DFT results

r2SCAN+SOC run on CMoV (#156) (remark: doubtful: it includes the strain energy of another functional's geometry) finished: formation energy per atom = -0.39 eV atom⁻¹